DFT results

Lanthanum at the aluminum position in AlN (zero net charge) was studied in HSE06 (remark: from a small supercell, whose images affect the defect strongly), where its distance from La to N (the 3 nearest N) equals 2.24 Å, its stretching force constant between La and N (the 3 nearest N) equals 10.7 eV/Å², its distance from La to N (the 4th nearest N) equals 2.32 Å and its stretching force constant between La and N (the 4th nearest N) equals 7.7 eV/Å².